DFT results

| crystal | case | theory | remark | shortest cell edge in the pseudocubic setting [angstrom] | intermediate pseudo-cubic cell parameter [angstrom] | length of the longest pseudocubic cell edge [angstrom] |
|---|---|---|---|---|---|---|
| Gd-doped antipolar orthorhombic Pbca HfO2 with 6.25% Gd on the cation sites and 1.56% charge-compensating O vacancies on the O sites | polar-phase (001) in-plane lattice, ε∥ = -3%, this phase in its lowest-energy epitaxial orientation, single quasirandom Hf30Gd2O63 supercell | DFT (PBEsol) | not checked against measurements | 4.885 | 5.090 | 5.291 |
| antipolar orthorhombic (Pbca) ZrO2 with Be on 3.12% of the cation sites and compensating vacancies on 1.56% of the O sites | clamped to the polar phase's (111) plane at 0% biaxial strain, in its own lowest orientation, one quasi-random Zr31BeO63 cell | DFT-LDA | not checked against measurements | 5.001 | 5.041 | 5.217 |
| m-phase Hf0.5Zr0.5O2 (P21/c) containing lanthanum at 6.25% and tungsten at 3.12% of all cations | zero pressure, one Zr15Hf14La2WO64 SQS | HSE06 hybrid DFT | not checked against measurements | 5.179 | 5.203 | 5.367 |
| Ca-doped antipolar orthorhombic Pbca Hf0.25Zr0.75O2 with 6.25% Ca on the cation sites and 3.12% charge-compensating O vacancies on the O sites | zero pressure, one Zr23Hf7Ca2O62 SQS | DFT (PBEsol) | not checked against measurements | 5.016 | 5.105 | 5.256 |
| antipolar orthorhombic Pbca Hf0.5Zr0.5O2 | polar-phase (011) in-plane lattice, ε∥ = +1%, this phase in its lowest-energy epitaxial orientation, single quasirandom Hf16Zr16O64 supercell | r2SCAN+rVV10 | not checked against measurements | 5.014 | 5.076 | 5.303 |
| tetragonal (P42/nmc) ZrO2 with Si on 3.12% of the cation sites and Sn on 3.12% of the cation sites | stress-free, one quasi-random Zr30SiSnO64 cell | r2SCAN meta-GGA | not checked against measurements | 5.084 | 5.086 | 5.240 |
| polar orthorhombic (Pca21) HfO2 with Sc on 6.25% of the cation sites and compensating vacancies on 1.56% of the O sites | polar-phase (001) in-plane lattice, ε∥ = +2%, this phase in its lowest-energy epitaxial orientation, single quasirandom Hf30Sc2O63 supercell | DFT (PBEsol) | not checked against measurements | 4.960 | 5.118 | 5.326 |
| polar orthorhombic ZrO2 with Ce substituting for 12.5% of the cations | polar-phase (001) in-plane lattice, ε∥ = -2%, this phase in its lowest-energy epitaxial orientation, single quasirandom Zr28Ce4O64 supercell | DFT (PBEsol) | not checked against measurements | 5.000 | 5.184 | 5.316 |